h-BN in P63/mmc, B on N's site next to O on N's site, at the measured lattice, charge +1, atom: B with 3 B at 1.59 to 1.61 Å, part of the defect by r2SCAN → net Bader charge on B in the ground state 0.69 e